DFT results

AuAg5Fr2S4 (C2/m, #12) by PBEsol -> mean Ag–neighbor distance (2 nearest neighbors) 2.364 Å, mean Au–neighbor distance (2 nearest neighbors) 2.322 Å